formula; case; method; remark; gas-phase electronic contribution to ΔG‡ at 25 °C [kJ/mol]; implicit-solvent correction to the activation free energy at 25 °C [kJ/mol]; vibrational zero-point term in the activation Gibbs energy at T = 25 °C [kJ/mol]; thermal enthalpy component of the free energy barrier at 25 °C [kJ/mol]; entropic contribution (−TΔS‡) to the Gibbs free energy of activation at 25 °C [kJ/mol]
aqueous-phase hydrolysis of the Si-O linkage by H3O⁺ in the Si(CH3)(OH)2-OSiH3 cluster representing a low-κ organosilicate dielectric; 6 further explicit waters, etchant at 1 mol/L, associative path; ωB97M-V/SMD//B3LYP-D4; "this method missed its lab check; probably too high, as the hydronium must stay beside the bond"; -29.4; 45.8; 6.6; -0.1; 51.8
aqueous cleavage of the Si-C bond of Si(OH)3-CF3 (a cluster model of a low-k film, as made or after a plasma) by water; 3 further explicit waters, in pure water, associative path; ωB97M-V/SMD//B3LYP-D4; this method missed its lab check; 62.7; -27.8; 8.8; -3.9; 51.9